Simulation summary

Task: estimate the r2SCAN result for the Mn-C pair (Mn on Ir's site and interstitial C) in Ir [Fm-3m] (108-site cell, d_pair = 2.05 Å, 4 host neighbors in common, CN(C–Ir) = 5) (remark: the functionals find different magnetic states).
Answer: magnetic moment of Mn 3.45 μB and magnetic moment of C 0.04 μB

Q: What does PBEsol on r2SCAN geometries give for manganese diffusing interstitially in NbC [Fm-3m]?
A: The magnetic moment of Mn (in the lowest state) is 0 μB.

Q: What does RPBE on r2SCAN geometries give for Mn migration by the vacancy mechanism in ScAl [Pm-3m] (on Al's site, paired with a vacancy of Al)?
A: The magnetic moment of Mn (in the lowest state) is 3.01 μB.